{"formula": "the gas-phase reaction GaF3(py) → GaF3 + pyridine", "case": "py: pyridine", "xc": "a collision-limit estimate on CCSD(T)//PBE0-D3(BJ)", "remark": "not checked against measurements", "log10 of an upper bound on the high-pressure rate constant in s⁻¹ (200 °C)": -1.1, "log10 of an upper bound on the high-pressure rate constant in s⁻¹ (300 °C)": 2.2, "log10 of an upper bound on the high-pressure rate constant in s⁻¹ (400 °C)": 4.5}
{"formula": "clean NiAl(110)", "case": "N atom (in N2; bonded to N) of reacted N2O (split into N2 (on Ni) and O (on Al and Ni)), coverage 1.08 per nm²", "xc": "r²SCAN ΔSCF on r²SCAN+rVV10 geometries", "remark": "not checked against measurements; other products may be lower", "core-level N 1s binding-energy shift (relative to N bonded to N and O in gaseous N2O, after adding the adsorbate-free surface's work function) [eV]": -8.47, "initial-state part of the N 1s shift (relative to N bonded to N and O in gaseous N2O, after adding the adsorbate-free surface's work function) [eV]": -3.24, "final-state (screening) part of the N 1s shift (relative to N bonded to N and O in gaseous N2O, after adding the adsorbate-free surface's work function) [eV]": -5.23}
{"formula": "2×1-reconstructed Si(100) with both atoms of each dimer terminated by one H apiece", "case": "dicarbonyl(cyclopentadienyl)(ethyl)ruthenium adsorbed, 1.18 nm² cell", "xc": "optB88-vdW//r²SCAN+rVV10", "remark": "not checked against measurements", "molecular adsorption energy (negative if bound) [eV]": -0.68}
{"formula": "interstitial O near the interface of amorphous SiO2 on amorphous InGaZnO4", "case": "6.2 Å into the amorphous InGaZnO4 from interface 2, bonded to 1 In + 1 O + 1 Zn at charge +2, bonded to 2 Ga + 1 In + 1 Zn at charge -2", "xc": "hybrid DFT (HSE06)", "remark": "one site in one model; the defect moves or rebonds away from this site; not converged with the cell's size; an unsure charge correction; this method missed its lab check", "effective correlation energy U (charge +1) [eV]": -0.41}
{"formula": "1st intermediate of aq. In-As cleavage by H₂SO₄ (In(OH)₂(H₂O)-AsH₂, cluster model for InAs)", "case": "3 further explicit waters, etchant at 1 mol/L, its parts already together, a path on which the metal first binds the new group; at this point: with the bond whole and a new group other than water on the metal", "xc": "B3LYP-D4/C-PCM", "In-As distance (bond to the leaving group) [Å]": 2.579}
{"formula": "bare Si₀.₇₅Ge₀.₂₅(001)-2×1 surface, epitaxially strained to silicon (−1.0%)", "case": "reaction PH3(g) → PH2* + H* (dissociative adsorption) at the two atoms of one dimer (bare Si and bare Si), 2.36 nm² cell", "xc": "transition-state theory on HSE06-D3(BJ)//r²SCAN+rVV10", "remark": "r2SCAN+rVV10 missed its lab check on barriers; one random arrangement of the alloy", "log10 of the rate of crossing the barrier in s⁻¹ (from the gas at 1 Torr, per free site, 1000 °C)": 4.5, "log10 of the rate constant of crossing the barrier in s⁻¹ (from the adsorbed state, 400 °C)": 5.9, "log10 of the rate constant of crossing the barrier in s⁻¹ (from the adsorbed state, 600 °C)": 7.4, "log10 of the rate constant of crossing the barrier in s⁻¹ (from the adsorbed state, 800 °C)": 8.4, "log10 of the rate constant of crossing the barrier in s⁻¹ (from the adsorbed state, 1000 °C)": 9.1}
{"formula": "Si dangling bond (two O neighbors and one Si neighbor) near the interface between SiO₂ and Si₀.₇₅Ge₀.₂₅(110) pseudomorphically strained to Si", "case": "1.4 Å into the amorphous SiO2 from interface 1, total charge 0, reaction: Si• + NH3 → Si-NH2 + H", "xc": "hybrid DFT (HSE06)", "remark": "one path at one site in one model; the released atom ends up bonded, not free; an end point may not be fully relaxed; more than one step, with one saddle converged; not checked against measurements", "energy of the transition state relative to the neutral dangling bond alone and NH3 in the gas [eV]": 0.68}
{"formula": "an isolated pair of neutral Cr and Rh atoms", "case": "lowest electronic state found, head-on collision, by centre-of-mass energy", "xc": "scalar-relativistic PBE0", "remark": "not checked against measurements", "distance of closest approach (at 1000 eV) [Å]": 0.597, "distance of closest approach (at 3000 eV) [Å]": 0.4156}
{"formula": "bare W(110) slab", "case": "reaction SiH(NMe2)3 → Si(NMe2)3* + H* (SiH(NMe2)3 = tris(dimethylamino)silane) at a full inhibitor layer of aniline (bound by aniline → C6H6N* + ½ H2; 2.0 per nm²), less one molecule per cell,, 1.48 nm² cell", "xc": "rev-vdW-DF2//r²SCAN+rVV10", "remark": "not checked against measurements; from a constrained structure, not a true saddle", "transition-state energy (relative to the separated reactants) [eV]": -2.19}
{"formula": "gas-phase reaction B(nPr)Cl2 → BCl2 + nPr", "xc": "a collision-limit estimate on ωB97M(2)//PBE0-D3(BJ)", "remark": "not checked against measurements", "log10 of an upper bound on the high-pressure rate constant in s⁻¹ (200 °C)": -28.5, "log10 of an upper bound on the high-pressure rate constant in s⁻¹ (300 °C)": -20.1, "log10 of an upper bound on the high-pressure rate constant in s⁻¹ (400 °C)": -14.1}
{"formula": "4H-carborundum", "case": "Fe at the C position, on the 2a site with 4 Si neighbours at a mean 1.89 Å", "xc": "DFT (r2SCAN)", "Bader charge of the Fe atom (defect charge +3) [e]": 0.06, "Bader charge of the Fe atom (defect charge +2) [e]": -0.56, "Bader charge of the Fe atom (defect charge +1) [e]": -0.85, "Bader charge of the Fe atom (defect charge 0) [e]": -1.23, "Bader charge of the Fe atom (defect charge -2) [e]": -0.93}
{"formula": "wurtzite aluminium nitride", "case": "P at the Al position", "xc": "hybrid DFT (HSE06)", "remark": "a charge may not be stable", "lowest stable charge [e]": -4}